At the LDA (VWN) level, TaTi2Si3C6 in P3m1 (remark: doubtful) shows a density of electronic states g(E) within roughly 0.4 eV on either side of the Fermi level of 0.185 states/eV per atom.